Formula; System; Method; Wavenumber of the lowest-lying optical phonon at the Brillouin zone centre (negative if imaginary) [1/cm]
wurtzite indium mononitride; (0001) biaxial strain, ε = +0.5%; DFT-PBEsol; 84.89